Within r2SCAN, TlMoO₂(PO₄) [#70] is found to have a specific heat at constant volume at 298 K of 0.368 J/g·K.

MnHf(AsO₄)₂ [#119] was studied in r2SCAN+U, where its specific heat at constant volume at 298 K equals 0.428 J/g·K.

FeZr6Cl14 [Cmce] was studied in r2SCAN+rVV10, where its specific heat at constant volume at 298 K equals 0.439 J/g·K.

Within r2SCAN+rVV10, MgCdTe₂ [#8] is found to have a specific heat at constant volume at 298 K of 0.244 J/g·K.

Within r2SCAN, BaSrZnN₂ [#107] is found to have a specific heat at constant volume at 298 K of 0.344 J/g·K.

clinopyroxene CaMnGe₂O₆ was studied in r2SCAN+U, where its specific heat at constant volume at 298 K equals 0.559 J/g·K.

Within r2SCAN+rVV10, Ba2Bi2O2S3 [C2/m] is found to have a specific heat at constant volume at 298 K of 0.251 J/g·K.

Within r2SCAN+U, AgCoPdO4 [Imma] is found to have a specific heat at constant volume at 298 K of 0.381 J/g·K.

In₂Te₃ [#109] was studied in r2SCAN+rVV10, where its specific heat at constant volume at 298 K equals 0.198 J/g·K.

Within r2SCAN+U, K₂Co₃V₂O₈(OH)₂ [#12] is found to have a specific heat at constant volume at 298 K of 0.657 J/g·K.

Within r2SCAN, zircon-type ScAsO₄ is found to have a specific heat at constant volume at 298 K of 0.584 J/g·K.

Within r2SCAN, Ca₄DyO(BO₃)₃ [#8] is found to have a specific heat at constant volume at 298 K of 0.598 J/g·K.

LaGeSbO₆ [#149] was studied in r2SCAN, where its specific heat at constant volume at 298 K equals 0.387 J/g·K.

Within r2SCAN+rVV10, Ge₂SeS [#26] is found to have a specific heat at constant volume at 298 K of 0.367 J/g·K.

Within r2SCAN+rVV10, SeO₂ [#19] is found to have a specific heat at constant volume at 298 K of 0.512 J/g·K.

Within r2SCAN, AgAuS₄ [#13] is found to have a specific heat at constant volume at 298 K of 0.312 J/g·K.

P₂TeO₇ [#2] was studied in r2SCAN+rVV10, where its specific heat at constant volume at 298 K equals 0.532 J/g·K.

Ag₂SiTe₃ [#36] was studied in r2SCAN+rVV10, where its specific heat at constant volume at 298 K equals 0.227 J/g·K.

Ag2Cr2O7 [C2/m] was studied in r2SCAN, where its specific heat at constant volume at 298 K equals 0.484 J/g·K.

Within r2SCAN, Ag2CuTaS4 [Pmn21] is found to have a specific heat at constant volume at 298 K of 0.311 J/g·K.

SrAgF5 [C2/c] was studied in r2SCAN, where its specific heat at constant volume at 298 K equals 0.533 J/g·K.

Within r2SCAN+U, ZnFeP₂O₇ [#2] is found to have a specific heat at constant volume at 298 K of 0.615 J/g·K.

NaVO₂ [#12] was studied in r2SCAN+U, where its specific heat at constant volume at 298 K equals 0.740 J/g·K.

Within r2SCAN, O3-NaRhO2 [R-3m] is found to have a specific heat at constant volume at 298 K of 0.489 J/g·K.